DFT results

Q: What does r2SCAN give for intermetallic NiPdAl in P4/nmm, tetragonal?
A: The bulk modulus is 169 GPa.